Calculated properties

Calculations on a vacancy–Fe defect pair (VN–FeGa) in gallium(III) nitride (GaN) (net spin 5 μB at charge +3 and 4 μB at charge +2, in a metastable form at charge +2) with HISS + one-dimensional multiphonon theory with HSE06 coupling (remark: other routes probably dominate; the repulsion is overstated; such values missed their lab check badly, and real capture can be far faster) yield a hole capture cross-section σp at 300 K via direct multiphonon emission, defect charge q = +2 before capture of 2.7e-21 cm².
With HISS + one-dimensional multiphonon theory with HSE06 coupling, we obtain for Y on Hf's site next to interstitial H in monoclinic HfO2 (P21/c) (net spin 1 μB at charge -1 and 0 μB at charge -2, in a metastable form at charge -1) (remark: one charge is never the lowest (negative U); the pair isn't bound at some charges; the host also self-traps holes; other routes probably dominate; depends on where the coupling is taken; such values missed their lab check badly, and real capture can be far faster) a hole capture cross-section σp at 300 K via direct multiphonon emission, defect charge q = -2 before capture of 4e-18 cm².